tetragonal BeCdSe2 (space group I-42d) by r2SCAN -> lattice thermal conductivity along the most conductive direction at 300 K (BTE, r2SCAN) 7.65 W/m-K
cubic BAs by r2SCAN -> lattice thermal conductivity along the most conductive direction at 300 K (BTE, r2SCAN) 1408.43 W/m-K, r2SCAN gain in phonon thermal conductivity at 300 K with all elements monoisotopic 17.5 %
orthorhombic ordered Cd0.75Zn0.25S (space group Pmn21) by r2SCAN+rVV10 -> lattice thermal conductivity along the most conductive direction at 300 K (BTE, r2SCAN) 7.74 W/m-K
chalcopyrite-type CuPN2 by r2SCAN -> lattice thermal conductivity along the most conductive direction at 300 K (BTE, r2SCAN) 17.11 W/m-K
cubic ordered SrSe0.25S0.75 (space group Pm-3m) by r2SCAN -> lattice thermal conductivity along the most conductive direction at 300 K (BTE, r2SCAN) 9.07 W/m-K
NaAlO2 (space group Pna21) by r2SCAN -> lattice thermal conductivity along the most conductive direction at 300 K (BTE, r2SCAN) 10.76 W/m-K
cubic In2CaO4 (space group Fd-3m) by r2SCAN -> lattice thermal conductivity along the most conductive direction at 300 K (BTE, r2SCAN) 14.68 W/m-K
rhombohedral ordered Hg0.2Cd0.8Te (space group R3m) by r2SCAN+rVV10 -> lattice thermal conductivity along the most conductive direction at 300 K (BTE, r2SCAN) 1.60 W/m-K